Q: What does HISS give for chlorine substituting for oxygen in amorphous indium gallium zinc oxide (In:Ga:Zn = 1:1:2) (on the oxygen site formerly bound to zinc at 1.98 and 2.13 Å and to indium at 2.11 and 2.21 Å) (remark: a learned potential made the glass; not checked against measurements; one site in one model; includes a lasting rearrangement of the glass)?
A: The reaction energy for filling the oxygen vacancy with ½Cl2 (charge state +2 → +1, Fermi level at the CBM, negative if favorable) is -2.66 eV.

Task: estimate the HISS result for Cl on O's site in amorphous Ga-Zn oxide (Ga:Zn = 1:1) (at an O site originally bonded to Ga at 1.83 Å, Ga at 1.84 Å, Zn at 1.98 Å) (remark: a learned potential made the glass; not checked against measurements; one site in one model; includes a lasting rearrangement of the glass).
Answer: reaction energy for filling the oxygen vacancy with ½Cl2 (charge state 0 → +1, Fermi level at the CBM, negative if favorable) -1.17 eV

Q: What does HSE06 (relaxed in HSE06) give for the O-site F dopant in low-density a-InGaZnO4 (5.53 g/cc) (on O site, pre-defect bond distances to Ga/Zn/Zn = 1.85/1.87/1.97 Å) (remark: a learned potential made the glass; not checked against measurements; one site in one model; may include the glass's own relaxation; the glass itself moved as HSE06 relaxed it)?
A: The reaction energy for filling the oxygen vacancy with ½F2 (charge state +2 → +1, Fermi level at the CBM, negative if favorable) is -4.33 eV.

Task: estimate the DFT (r2SCAN) result for Cl on O's site in amorphous In-Zn oxide (In:Zn = 1:2) (mean over sites) (remark: a learned potential made the glass; not checked against measurements; the sites that gave a value needn't be typical).
Answer: reaction energy for filling the oxygen vacancy with ½Cl2 (charge state +2 → +1, Fermi level at the CBM, negative if favorable) -2.12 eV

Q: What does HSE06 (relaxed in HSE06) give for fluorine substituting for oxygen in amorphous indium gallium zinc oxide (In:Ga:Zn = 1:3:2) (at the position of a host O atom formerly bound to Ga (1.85 Å), Ga (1.87 Å) and Ga (1.89 Å)) (remark: a learned potential made the glass; not checked against measurements; one site in one model)?
A: The reaction energy for filling the oxygen vacancy with ½F2 (charge state +2 → +1, Fermi level at the CBM, negative if favorable) is -3.37 eV.

Task: estimate the DFT (r2SCAN) result for a substitutional fluorine impurity (F_O) in an amorphous oxide of Ga and Zn in the atomic ratio 1:2 (site-averaged) (remark: a learned potential made the glass; not checked against measurements).
Answer: reaction energy for filling the oxygen vacancy with ½F2 (charge state 0 → +1, Fermi level at the CBM, negative if favorable) -4.51 eV and reaction energy for filling the oxygen vacancy with ½F2 (charge state +2 → +1, Fermi level at the CBM, negative if favorable) -4.92 eV

Q: What does hybrid DFT (HSE06) give for a substitutional nitrogen impurity (N_O) in an amorphous oxide of Ga and Zn in the atomic ratio 2:1 (on a threefold-coordinated O site with Ga (1.80, 1.84 Å) and Zn (2.13 Å) neighbors in the pristine host) (remark: a learned potential made the glass; not checked against measurements, and a related check on crystals missed; one site in one model)?
A: The reaction energy for filling the oxygen vacancy with ½N2 (charge state 0 → -1, Fermi level at the CBM, negative if favorable) is 0.06 eV and the reaction energy for filling the oxygen vacancy with ½N2 (charge state +2 → -1, Fermi level at the CBM, negative if favorable) is -0.90 eV.

Q: What does hybrid DFT (HSE06) give for nitrogen substituting for oxygen in amorphous indium gallium zinc oxide (In:Ga:Zn = 4:1:1) (in place of an O atom that was bonded to four In atoms at 2.05, 2.18, 2.26 and 2.46 Å) (remark: a learned potential made the glass; not checked against measurements, and a related check on crystals missed; one site in one model)?
A: The reaction energy for filling the oxygen vacancy with ½N2 (charge state +2 → -1, Fermi level at the CBM, negative if favorable) is 2.58 eV.

Task: estimate the HISS result for F on O's site in amorphous In-Ga oxide (In:Ga = 1:2) (at an O site originally bonded to Ga at 1.94 Å, Ga at 1.97 Å, In at 2.19 Å) (remark: a learned potential made the glass; not checked against measurements; one site in one model).
Answer: reaction energy for filling the oxygen vacancy with ½F2 (charge state +2 → +1, Fermi level at the CBM, negative if favorable) -4.42 eV